* ordered Hf0.25Zr0.75O2 (I-42m, #121), neutral F interstitial, supercell size: 24 atoms: revTPSS calculated maximum bandgap in the neighbourhood of the Fermi energy 2.366 eV, calculated highest occupied to lowest unoccupied eigenvalue gap 1.508 eV
* ordered ZrNCl0.5Br0.5, Zr-site Bi (site 1 of 2) in a sheet, 1 out of 8: DFT (r2SCAN) (remark: doubtful) electron affinity χ 6.64 eV